When TlInZrCl6 (space group P-31c) is calculated with r2SCAN+rVV10, the computed Eg^dir is 2.78 eV and the computed SOC-corrected band gap is 2.69 eV. When Cs3BiF8 (space group P63mc) is calculated with r2SCAN, the formation enthalpy is -2.63 eV/atom. When C6H8Cl2CuN4 (space group P-1) is calculated with r2SCAN+rVV10, the elastic stiffness C45 is -0.8 GPa, the elastic stiffness C46 is -0.7 GPa and the elastic stiffness C56 is -0.5 GPa. We ran r2SCAN on Ca3In12Ga (space group P4/mmm) and found that its Im ε_inter at ħω = 3 eV is 6.1 and its Im ε_inter at ħω = 5 eV is 3.4. We ran r2SCAN on MgSn4 (space group I4/mmm) and found that its interband ε2 averaged over 800–2500 nm is 23. We ran r2SCAN on LaCoGe3 (space group Cmmm) and found that its lanthanum 5d occupation number per atom is 2.3, its barycentre of the filled part of the La 5d band referenced to the Fermi energy is -2.71 eV, its lanthanum 4f occupation number per atom is 0.2, its barycentre of the filled part of the La 4f band referenced to the Fermi energy is -1.77 eV, its cobalt 3d occupation number per atom is 8.0 and its barycentre of the filled part of the Co 3d band referenced to the Fermi energy is -1.67 eV. When CaMg(AsO4)F (space group C2/c) is calculated with r2SCAN, the electron effective mass at 30° from the c axis is 0.47 m_e, the me* along b is 0.50 m_e and the electron effective mass m* along a direction tilted 30° from the reciprocal axis a* is 0.55 m_e. We ran r2SCAN on Pd3AuZn6 (space group P21/m) and found that its Pd 4d partial density of states at the Fermi level per eV per Pd atom is 0.20, its Au 5d partial density of states at the Fermi level per eV per Au atom is 0.080 and its Zn 3d partial density of states at the Fermi level per eV per Zn atom is 0.006.